Calculated properties

| Compound | Case | Functional | Result |
|---|---|---|---|
| transition state for the gas-phase protolysis reaction MoF6 + PH3 → Mo(PH2)F5 + HF | singlet path | ωB97X-D3(BJ) | imaginary frequency magnitude 1176 cm⁻¹; total Hirshfeld charge of the reactant 1 fragment -0.28 e |
| transition state for gas-phase ligand exchange between WHCl4 and SiH4 to give WH2Cl3 and SiH3Cl | doublet path | ωB97X-V | imaginary frequency magnitude 205 cm⁻¹; d(W–Si) of the additional bond between the reactants 3.07 Å; bond order (Mayer) of the additional W···Si bonding interaction between the reactants 0.23; d(Cl–Si) of the additional bond between the reactants 2.99 Å; bond order (Mayer) of the additional Cl···Si bonding interaction between the reactants 0.12; total Hirshfeld charge of the reactant 1 fragment -0.05 e |
| transition state of the gas-phase abstraction Ni(dmap)2 + CH3 → Ni(CH3N(CH3)CH2C(CH3)O)(dmap) + CH4 | doublet path; dmap: 1-dimethylamino-2-propoxide | ωB97X-D3(BJ) | imaginary frequency magnitude 1072 cm⁻¹; total Hirshfeld charge of the reactant 1 fragment 0.06 e; net spin population (α − β) on the first reactant moiety 0.40 |
| the transition state of the gas-phase protolysis MoH(NH2)Cp2 + NH3 → Mo(NH2)2Cp2 + H2 | singlet path | ωB97X-D3(BJ) | imaginary frequency magnitude 1196 cm⁻¹; d(Mo–H) of the additional bond between the reactants 1.88 Å; bond order (Mayer) of the additional Mo···H bonding interaction between the reactants 0.20; total Hirshfeld charge of the reactant 1 fragment 0.03 e |